| crystal | space group | case | theory | remark | result |
|---|---|---|---|---|---|
| Eu-doped polar orthorhombic HfO2 (Pca2₁) with Eu on 12.5% of cation sites and charge-compensating vacancies on 3.12% of O sites | - | zero stress, one Hf28Eu4O62 special quasirandom structure (SQS) | HSE06 | not checked against measurements | a-axis lattice parameter 5.277 angstrom; b-axis length 5.084 angstrom; lattice parameter c 5.139 angstrom |
| wurtzite ZnO with Sr on 16.7% of the cation sites | - | stress-free, one quasi-random Zn40Sr8O48 cell | LDA | not checked against measurements | a-axis lattice parameter 3.302 angstrom; lattice parameter c 5.241 angstrom |
| wurtzite ZnO with Mg on 16.7% of the cation sites | - | (0001) film at -1% biaxial strain, one quasi-random Zn40Mg8O48 cell | PBEsol | not checked against measurements | a-axis lattice parameter 3.204 angstrom; lattice parameter c 5.251 angstrom |
| wurtzite-type AlN with magnesium substituted on 4.17% and vanadium on 2.08% of the cation sites | - | zero stress, one Al45Mg2VN48 special quasirandom structure (SQS) | r2SCAN | not checked against measurements | a-axis lattice parameter 3.120 angstrom; lattice parameter c 4.987 angstrom |
| wurtzite-type GaN with strontium substituted on 4.17% and silicon on 4.17% of the cation sites | - | zero stress, one Ga44Sr2Si2N48 special quasirandom structure (SQS) | r2SCAN | not checked against measurements | a-axis lattice parameter 3.204 angstrom; lattice parameter c 5.216 angstrom |
| layered hexagonal GaN co-doped with 16.7 cat% Ca and 16.7 cat% Ge, held flat | - | zero stress, one Ga32Ca8Ge8N48 special quasirandom structure (SQS) | r2SCAN+rVV10 | not checked against measurements | a-axis lattice parameter 3.423 angstrom; lattice parameter c 4.629 angstrom |
| Ce-alloyed polar Pca2₁ Hf0.5Zr0.5O2 with Ce on 6.25% of cation sites | - | (111)-oriented film at +2% biaxial strain, single Hf15Zr15Ce2O64 special quasirandom structure | PBEsol | not checked against measurements | a-axis lattice parameter 5.304 angstrom; b-axis length 5.107 angstrom; lattice parameter c 5.118 angstrom |
| zinc blende Al0.75Sc0.25N with Be on 6.25% of the cation sites and compensating vacancies on 2.08% of the N sites | - | stress-free, one quasi-random Al33Sc12Be3N47 cell | r2SCAN+rVV10 | not checked against measurements | a-axis lattice parameter 4.465 angstrom |
| wurtzite-type AlN with zinc substituted on 12.5% and molybdenum on 4.17% of the cation sites | - | zero stress, one Al40Zn6Mo2N48 special quasirandom structure (SQS) | r2SCAN+rVV10 | not checked against measurements | a-axis lattice parameter 3.141 angstrom; lattice parameter c 5.011 angstrom |
| rocksalt (RS) AlN supercell with substitutional doping of 4.17 Ca per 100 cations and 4.17 O per 100 anions | - | zero stress, one Al46Ca2N46O2 special quasirandom structure (SQS) | r2SCAN+rVV10 | not checked against measurements | a-axis lattice parameter 4.073 angstrom |
| rutile TiO2 with 1 Te for Ti in 8 formula units | - | stress-free, space group C2/m, the ideal rutile cell's axes a ≤ b | LDA | not checked against measurements | cell length a 4.598 angstrom; cell length b 4.598 angstrom; c 2.977 angstrom; unit-cell volume per formula unit (V/Z) 31.46 Å³; maximum deviation of the cell angles from 90° 0.4 ° |
| scandium-doped GaN, rocksalt phase, doping level 20.8% of cation sites | - | zero stress, one Ga38Sc10N48 special quasirandom structure (SQS) | r2SCAN+rVV10 | - | a-axis lattice parameter 4.276 angstrom |
| titanium-doped zinc blende Al0.75Sc0.25N, 18.8% of cation sites, with vacancy compensation on 6.25% of cation sites | - | zero stress, one Al24Sc12Ti9N48 special quasirandom structure (SQS) | LDA | not checked against measurements | a-axis lattice parameter 4.495 angstrom |
| Ir3Lu5 | P63/mcm | - | r2SCAN | - | a-axis length 8.149 angstrom; c 6.001 angstrom |
| layered hexagonal (held flat) ZnO with Cd on 41.7% of the cation sites | - | stress-free, one quasi-random Zn28Cd20O48 cell | r2SCAN | not checked against measurements | a-axis lattice parameter 3.593 angstrom; lattice parameter c 4.630 angstrom |
| rutile TiO2 with 1 Zn for Ti and 1 O vacancy in 12 formula units | - | lowest arrangement found, stress-free, space group Pm, the ideal rutile cell's axes a ≤ b | r2SCAN+rVV10 | not checked against measurements | cell length a 4.599 angstrom; cell length b 4.599 angstrom; c 2.964 angstrom; unit-cell volume per formula unit (V/Z) 31.33 Å³; maximum deviation of the cell angles from 90° 1.1 ° |